DFT results

Compound & Theory & Remark & Log10 of the forward rate constant in s⁻¹ (200 °C, per site at unit coverages) & Log10 of the forward rate constant in s⁻¹ (300 °C, per site at unit coverages) & Log10 of the forward rate constant in s⁻¹ (400 °C, per site at unit coverages) & Log10 of the backward rate constant in s⁻¹ (300 °C, per site at unit coverages) \\
\hline
surface reaction Ru(C$_2$H$_5$)(ads) + O(ads) → Ru(CH$_3$CH)(ads) + OH(ads) on Ru(0001) & harmonic transition-state theory on optB88-vdW//rev-vdW-DF2 & the same calculation in rev-vdW-DF2 missed its lab check on barriers & -1.2 & 1.2 & 2.9 & 6.2 \\